DFT results

* decomposition of chemisorbed or physisorbed CH2OH to surface-bound HCHO and H on Al/Sc-terminated Al3Sc(111): optB88-vdW//rev-vdW-DF2 (remark: not checked against measurements) energy of reaction with all species adsorbed separately -1.21 eV
* Nb3Se4 (P6_3/m), r2SCAN-relaxed structure: r2SCAN with spin–orbit coupling + Boltzmann transport with a constant relaxation time (remark: the same calculation in r2SCAN missed its lab check on Hall coefficients for a constant mean free path; the mean Hall coefficient's sign depends on the scattering that is assumed; so anisotropic that a polycrystal's value can lie far from the mean) weak-field ordinary Hall coefficient at 295 K with the magnetic field along the a axis -12.2 ×10⁻¹⁰ m³/C, ordinary Hall coefficient R0 in the low-field limit (T = 295 K, H ∥ c, negative for electrons) 43.4 ×10⁻¹⁰ m³/C, direction-averaged ordinary low-field Hall coefficient RH at 295 K (negative for electrons) 6.30 ×10⁻¹⁰ m³/C
* GaH2(AsH3)(g) dissociating to GaH2(g) and AsH3(g): PBE0-D3(BJ)//ωB97X-D3(BJ) (remark: not checked against measurements) energy required to break the bond at T = 0 K 0.42 eV
* clean (0001)-oriented α-Al2O3 surface, surface Al atom (bonded to 3 O, and to Cl of the adsorbate; 0.4 Å above the adsorbate-free surface's top heavy atom) beside reacted BCl3 (split into BCl2 (on Al and O) and Cl (on Al)), surface concentration Γ = 0.73 nm⁻²: HSE06 ΔSCF on r2SCAN+rVV10 geometries (remark: its lab check passed, but had no case like this; its calibration, in a metal, may not carry over; other products may be lower) BE(Al 2p3/2) relative to E_vac of the surface prior to adsorption (single-line experimental calibration) 79.41 eV